First-principles data

We ran r²SCAN+SOC on Rb2NaIrBr6 (P-3m1) and found that its energy of formation is -1.4 eV/atom.